Computed values

1. Mg3CdAs8 [C222]: optB88-vdW (remark: doubtful: it includes the strain energy of another functional's geometry) mixing energy relative to CdAs2 and MgAs2 in the I4122 structure 1.067 meV per atom